First-principles data

formula; symmetry; system; method; remark; energy measured from that of the P2/m ordering with an unlike-pair fraction of 46% [meV/atom]
Y₄SnPTe₂; Imma; 46% unlike-species pairs, C2/m ordering; r2SCAN+SOC; doubtful: it includes the strain energy of another functional's geometry; 0.665
Gd₄SnPTe₂; Imma; 46% unlike-species pairs, C2/m ordering; PET-OMat-S (machine-learned potential); -; -0.278
Sr₄As₂ClBr; P1̄; -; rSCAN; doubtful: it includes the strain energy of another functional's geometry; 32.34
BaSr₂MgTe₄; Imma; -; BLYP; doubtful: it includes the strain energy of another functional's geometry; 0.07